formula; system; method; Ti effective coordination number; average bond length lav of Ti [angstrom]; Zr effective coordination number; average bond length lav of Zr [angstrom]; O effective coordination number; average bond length lav of O [angstrom]
ZrO₂ + 12.5 at.% Ti (cation basis), orthorhombic Pbca, antipolar; Zr₂₈Ti₄O₆₄ SQS supercell, one configuration, matched to the polar phase's (111) plane at -2% biaxial strain, own lowest-energy orientation; r2SCAN+rVV10; 6.4; 2.028; 6.8; 2.132; 3.4; 2.114